Calculated properties

Crystal & Case & Theory & Remark & Result \\
\hline
amorphous SiO2 with 4.1 OH per nm² & reaction [C10H22Si]H* + RuO4 → [C10H22Si]ORuO2(OH)* at a full inhibitor layer of (dimethylamino)dimethyl(octyl)silane (bound by SiMe2(nOct)(NMe2) + H* → SiC10H23* + C2H7N; 2.8 per nm²), 1.45 nm² cell & HSE06-D3(BJ)//r2SCAN+rVV10 & not checked against measurements; its electronic state is in doubt; one patch of a glass that a learned potential made; the reference layer relaxed to a lower form; the slab has a lower form & transition-state energy (relative to the separated reactants) 0.45 eV; activation barrier (from the adsorbed state) 1.08 eV \\
a-HfO$_2$ with an OH site density of 6.7 sites/nm² & reaction O-H* + HfCl4 → O-HfCl3* + HCl at a full inhibitor layer of 1,2,4-triazole (bound by triazole + OH* → C2H2N3* + H2O; 4.2 per nm²), 1.19 nm² cell & rev-vdW-DF2//r2SCAN+rVV10 & not checked against measurements; from a constrained structure, not a true saddle; one patch of a glass that a learned potential made & transition-state energy (relative to the separated reactants) 1.37 eV; activation barrier (from the adsorbed state) 2.62 eV; shift of the transition-state energy by the inhibitor (inhibited less uninhibited surface, each at its best site) 2.68 eV \\